DFT results

Compound, Space group, Case, Theory, Remark, Result
Rb2ZrBr6 (rubidium zirconium bromide), -, "(111)-cut slab, film thickness ~12 Å, plane indexed on the ordered lattice, Cs replacing the outermost Rb atoms", PBEsol+SOC, -, electron affinity 3.4 eV
AlAsSiS, P3m1, "freestanding sheet, 2 layers thick", r2SCAN+D4+SOC, -, directionally averaged hole effective mass (harmonic mean) 0.183 m_e
Cu2P (copper phosphide), -, "(111)-cut slab, thickness ≈ 12 Å, Ir substituted for the outermost Cu", DFT (PBEsol), -, N(E) within ~0.2 eV of E_F 0.506 states/eV per atom
intermetallic Ca2MgAg4Al3, P-4m2, -, PET-OMat-S (machine-learned potential), -, elastic stiffness c44 22.11 GPa; Poisson's ratio (Voigt–Reuss–Hill average) 0.394
Ti2GaN, P63/mmc, "W substituting for Ti, 1 in 16", r2SCAN+SOC, -, N(E) within ~0.4 eV of E_F 0.416 states/eV per atom
WSSe, Pnnm, "sheet, 1 layer", mTASK, -, directionally averaged hole effective mass (harmonic mean) 0.373 m_e
Ga3In3PSb5, Cm, "neutral H_{i} defect, 36 atoms/cell", DFT (r2SCAN), -, largest displacement magnitude among host-lattice atoms 0.709 Å
K2TaSnO6 (potassium tantalum tin oxide), Fm-3m, "neutral O_{i} defect, 30-atom supercell, elemental reference states", MACE-MPA-0 (machine-learned potential), -, defect formation energy 1.1 eV
Sr3InO, Pm-3m, -, rSCAN, -, V/N 28 Å3/atom
ordered PbSe0.5Te0.5, C2/m, -, hybrid DFT (HSE06), -, V/N 32 Å3/atom
Ag8As (silver arsenide), I4/mmm, "Pd_{Ag} defect (next to 10 Ag and 2 As), 1 of 24 replaced", DFT (PBEsol), -, N(E) within ~0.4 eV of E_F 0.309 states/eV per atom
intermetallic Ir2AuZn4, Cmmm, "neutral V_{Au} defect, 28-atom supercell, elemental reference states", rMS-RPBEl, doubtful: it includes the strain energy of another functional's geometry, defect formation energy 0.6 eV